First-principles data

RPBE on rescaled r2SCAN geometries predicts that an extra N atom in amorphous TiSi (mean over cells, most stable site half filled in equilibrium with ideal N2 gas) (remark: not checked against measurements; a learned potential made the glass) has a log10 of the gas pressure in bar (25 °C) of -45.8 and a log10 of the gas pressure in bar (100 °C) of -34.8.
PBEsol on rescaled r2SCAN geometries gives an added oxygen atom in amorphous ZrB<sub>2</sub> (model-averaged, half filling of the ground-state site, ideal triplet O<sub>2</sub> gas) (remark: not checked against measurements; a most stable site has a host atom moved to another place, and a lower one may have been missed; a cell of the glass isn't fully settled; a learned potential made the glass) a log10 of the gas pressure in bar (25 °C) of -120.7, a log10 of the gas pressure in bar (100 °C) of -94.5 and a log10 of the gas pressure in bar (400 °C) of -48.2.